Task: estimate the DFT-PBEsol result for NiAg5In4 (space group C2/m) (+2.4% biaxial strain in the (001) plane) (remark: doubtful).
Answer: strain energy per atom 7.056 meV per atom